DFT results

formula  space group  method  wire grid's extinction ratio at 248 nm [dB]  wire grid's transmittance at 248 nm [%]
MgV2O5  No. 63  Meep, on r2SCAN+U with the gap of HSE06  2.0  92